DFT results

formula & space group & system & functional & remark & result \\
\hline
methylated amorphous SiO2 (a model of SiOCH), with 2.8 Si-CH3 and 1.4 OH per nm² & - & reaction [CO2]H* + RuO4 → [CO2]ORuO2(OH)* at a full inhibitor layer of HCOOH (bound by HCOOH + OH* → CHO2* + H2O; 1.4 per nm²), less one molecule per cell,, 1.45 nm² cell, gas at 10 Pa & transition-state theory on r²SCAN+rVV10 & not checked against measurements; one patch of a glass that a learned potential made; the slab may have a lower form; with estimated vibrations & Arrhenius activation energy of the reaction from the adsorbed state (250 °C) 0.79 eV; log10 of the prefactor of the reaction from the adsorbed state in s⁻¹ (250 °C) 11.9; log10 of the rate constant of the reaction from the adsorbed state in s⁻¹ (250 °C) 4.3; log10 of the reverse rate constant in s⁻¹ (250 °C) -7.5; log10 of the reaction probability per collision (250 °C) -6.7 \\
Ru & P63/mmc & Pb on Ru's site & r²SCAN + defect scattering theory & - & residual resistivity in the dilute limit (averaged over directions) 8.08 μΩ cm per at.%; residual resistivity in the dilute limit (along a) 8.75 μΩ cm per at.%; residual resistivity in the dilute limit (along c) 6.73 μΩ cm per at.% \\
tetragonal CuAl$_{2}$ & I4/mcm & Ru$_{\mathrm{Cu}}$, chemical-potential range limited by precipitation of the pure elements or by vacancies forming spontaneously, without other compounds as competing phases & RPBE on r²SCAN geometries & not checked against measurements & solution energy (Cu-rich, Ru from bulk Ru) -0.85 eV; solution energy (Al-rich, Ru from bulk Ru) -1.30 eV \\
Si$_{2}$Cl$_{6}$ on non-crystalline Si$_{3}$N$_{4}$ with surface densities of 4.3 NH$_{2}$ and 4.3 NH per nm² & - & adsorbed without dissociation, 0.86/nm² & ωB97M-V//r²SCAN+rVV10 & not checked against measurements; one small patch, and a learned potential made the glass; the surface is metastable, as it has a lower form & adsorption energy (negative if bound) -1.19 eV \\
one Ar atom on free-standing monolayer h-BN with a four-atom hole (one N and its three neighbours) whose 6 rim atoms are replaced by O & - & - & r²SCAN+rVV10 & - & zero-point correction to the energy relative to the free gas (at the transition state for passing through) 0.030 eV \\
pseudomorphic Ag on Pt(110) & - & - & r²SCAN+rVV10 & - & biaxial misfit strain (positive if stretched) (against its own fcc (110)) -3.7 % \\
aqueous conversion of [Ba(HPO4)(H2O)8] (capped square antiprismatic, singlet, ligand bound by 1 phosphoryl O, protonated at phosphoryl O) to [Ba(HPO4)(H2O)7] (dodecahedral, singlet, ligand bound by 1 phosphoryl O, protonated at phosphoryl O) & - & balanced by liquid water; ligand, in any protonation state: phosphate & r²SCAN-D4/SMD//B3LYP-D4 with no outer waters & not checked against measurements & standard Gibbs energy change at 25 °C -7.9 kJ/mol \\
BaGe & Cmcm & r2SCAN structure, axes c < a < b & LAK + Boltzmann transport with a constant relaxation time & the same calculation in r2SCAN missed its lab check on Hall coefficients for a constant mean free path; the mean Hall coefficient's sign depends on the scattering that is assumed; so anisotropic that a polycrystal's value can lie far from the mean & ordinary weak-field Hall coefficient at 295 K (negative if electron-like) (field along a) -2.58 ×10⁻¹⁰ m³/C; ordinary weak-field Hall coefficient at 295 K (negative if electron-like) (field along b) 86.9 ×10⁻¹⁰ m³/C; ordinary weak-field Hall coefficient at 295 K (negative if electron-like) (field along c) -19.6 ×10⁻¹⁰ m³/C; ordinary weak-field Hall coefficient at 295 K (negative if electron-like) (averaged over directions) 21.6 ×10⁻¹⁰ m³/C \\
Si(111) surface with each outermost Si atom capped by one H atom & - & O atom (in OH; bonded to H, and to Si of the surface; one of 2 alike) of reacted H2O2 (split into 2 × OH (on Si)), θ = 0.87 nm⁻² & r²SCAN on r²SCAN+rVV10 geometries & other products may be lower & Bader charge of O (ground state) -1.44 e; Bader charge of O (with the core hole, counting its charge) -0.90 e; adsorbate's gain of Bader electrons with the core hole (which overstates the charge transfer) 0.21; range of the initial-state O 1s shifts over the like atoms (highest less lowest) 0.25 eV \\
a-HfO$_{2}$ with an OH site density of 6.7 sites/nm² & - & reaction O-H* + SiH4 → O-SiH3* + H2, cell footprint 1.19 nm² & r²SCAN+rVV10 & not checked against measurements; one patch of a glass that a learned potential made & reaction energy (from the separated reactants to the adsorbed products) -0.49 eV; reaction energy (from the separated reactants to the separated products) -0.40 eV; desorption energy of the gaseous product 0.09 eV \\
trifluoroacetylacetone (enol) adsorbed on Si0.5Ge0.5(100)-(2×1), with one H on each dimer atom & - & adsorbed without dissociation, 0.82/nm² & r²SCAN+rVV10 & one random arrangement of the alloy; at best metastable, as a reacted form is lower in r2SCAN+rVV10 & deformation energy of the surface 0.04 eV; deformation energy of the adsorbate 0.01 eV; interaction energy of the deformed adsorbate and surface -0.44 eV; nonlocal dispersion term of the adsorption energy -0.38 eV \\
SiH$_{3}$O⁻ formation via Si atom loss upon electron attachment to gas-phase Si(OSiH$_{3}$) & - & - & CCSD(T)//ωB97X-D3(BJ) & not checked against measurements & thermochemical threshold energy at 0 K 1.96 eV \\